crystal	space group	case	theory	remark	result
Y₂Sc₂BiSe₃	Cmmm, No. 65	-	BEEF-vdW	-	formation energy from the elements -1.38 eV per atom
Th4N2Bi2SO	C222	-	HSE06	-	computed electronic band gap 0.62 eV
LiH₂I	P2₁/m, No. 11	(001) plane strained biaxially by -0.75%	rev-vdW-DF2	-	a-axis lattice constant 4.093 Å; lattice parameter b 4.107 Å; lattice parameter c 9.545 Å; density ρ 2.813 g/cm3; average distance from each atom to its closest neighbor 1.805 Å; minimum distance from H to its nearest neighbors 0.766 Å
NaHg₂GaS₄	I4̄2m, No. 121	-	PBEsol	without LO-TO splitting	highest optical phonon frequency at Γ 356 1/cm
Pt₂S₃Te	P1̄, No. 2	-	HSE06+D3(BJ)	-	computed electronic band gap 0.47 eV
CoPt₃	Pm3̄m, No. 221	uniaxial strain ε = -1.5% along [110]	BEEF-vdW	doubtful	density of states N(E) averaged over approximately E_F ± 0.2 eV 1.387 states/eV per atom; average v_F 3.090 10⁵ m/s; spin polarisation in the vicinity of the Fermi level -40.33 %; total energy per atom referenced to zero strain 2.731 meV atom⁻¹
Ti₄Ru₂Fe₄Ir₂Zn₃Ga	Fmm2, No. 42	at a pressure of 6 GPa	SevenNet-0 (machine-learned potential)	-	volume per atom 13.1 Å³ per atom
NbRuGe	P-6m2	-	HSE06	without LO-TO splitting	highest optical phonon frequency at Γ 275 1/cm